DFT results

| Crystal | Symmetry | System | Theory | Remark | Result |
|---|---|---|---|---|---|
| CH3CH(CH2)NC(CH3)NC(CH2)CH2(ads) → CH3C(N)NC(CH2)CH2(ads) + CH3CHCH2(ads) on Cu(111) | - | - | RPBE//rev-vdW-DF2 | - | activation barrier from the adsorbed reactant 1.42 eV |
| C at the (11-21)[1-100] symmetric tilt grain boundary of hcp Ru | - | replacing ruthenium 1.5 Å from the grain-boundary plane, one solute atom for every 0.84 nm² | DFT (r2SCAN) | this method missed its lab check; the solute relaxes over 1 Å off that site | segregation energy from an interstitial site in bulk Ru (negative if bound) 0.94 eV |
| carbon | No. 227 | As substituting for C at the (111) coherent twin boundary, 0 charge state, its own carrier present, heavy-doping regime | HSE06 on r2SCAN geometries | not checked against measurements; the cell has little or no gap | segregation energy (on the site nearest the fault plane, negative if bound) -0.156 eV |
| α-cristobalite SiO2(101) surface with 4.9 single silanol groups per nm² | - | O atom (in C4H11HfO3; bonded to C and Hf; one of 2 alike) of the adsorbed product of the step O-Hf(OEt)3* + H2O → O-Hf(OH)(OEt)2* + EtOH (earlier: Hf(OEt)4 monomer binds at O-H and loses OEt as EtOH), θ = 0.61 nm⁻² | PBEsol ΔSCF on r2SCAN+rVV10 geometries | its lab check passed, but had no case like this; the product may have lower forms | core-level O 1s binding energy (from the vacuum level of the adsorbate-free surface, calibrated to one measured line) 537.13 eV; core-level O 1s binding-energy shift (relative to the substrate's own line) -0.81 eV |